Within PBEsol + transition-state theory with r2SCAN vibrations, Pd2Si in P-62m (0.2 at.% excess Pd) (remark: the same calculation in r2SCAN missed its lab check on diffusion in compounds; the vibrations may not be converged with the k-points; the crystal distorts easily, so it may depend on the cell; may be far off, as the crystal is nearly unstable; a lower path may exist) is found to have a log10 of the net-transport (not tracer) diffusivity of Pd in cm²/s at 100 °C (in the basal plane) of -13.3, a log10 of the net-transport (not tracer) diffusivity of Pd in cm²/s at 300 °C (in the basal plane) of -10.9 and a log10 of the net-transport (not tracer) diffusivity of Pd in cm²/s at 400 °C (in the basal plane) of -10.2.